First-principles data

reaction RuF5(g) + SiH4(g) → Ru(SiH3)F4(g) + HF(g)
functional: ωB97X-D3(BJ)
bond length r(Ru–F) (reactant 1, reacting bond): 1.83 Å
Mayer bond order of the reacting Ru-F bond in the first reactant: 0.89
Ru Hirshfeld charge (first reactant): 1.02 e
length of the reacting H–Si bond in the second reactant: 1.48 Å
BO_Mayer(H–Si) of the reacting bond in reactant 2: 0.96

gaseous RuF2Cl2⁻, quartet, anion of: dichlorodifluororuthenium
functional: ωB97X-D3(BJ)
r(Ru-F) (center to ligand): 1.876 Å
r(Ru-Cl) (center to ligand): 2.297 Å
angle Cl-Ru-Cl: 180 °
Cl-Ru-F bond angle: 90 °
angle F-Ru-F: 180 °